Task: estimate the r²SCAN+rVV10 result for HfTaN$_3$ [Pnma, no. 62].
Answer: work of adhesion to Cu(001) by r2SCAN+rVV10 1.96 J/m², energy of the interface with Cu(001) by r2SCAN+rVV10 1.68 J/m² and wetting ratio with Cu(001) by r2SCAN+rVV10 0.48

Task: estimate the r²SCAN+rVV10 result for cubic AlAs (110) deposited on perovskite YScO$_3$ (001).
Answer: work of separation 2.03 J/m², shortest distance across 1.83 Å and interface dipole 1.72 eV

Q: What does r²SCAN+rVV10 give for c-BN (110) deposited on tetragonal La$_2$O$_2$Te (103)?
A: The work of separation is 0.782 J/m², the shortest distance across is 1.42 Å and the interface dipole is 0.935 eV.

Q: What does r2SCAN give for the a-SiO$_2$/a-HfO$_2$ heterostructure with a ternary oxide interlayer of 75 cation% Be and 25 cation% Ce (remark: a learned potential made the glass)?
A: The threshold shift is -0.100 V, the added thickness is 1.58 Å and the energy per cation from its crystalline oxide is 0.473 eV.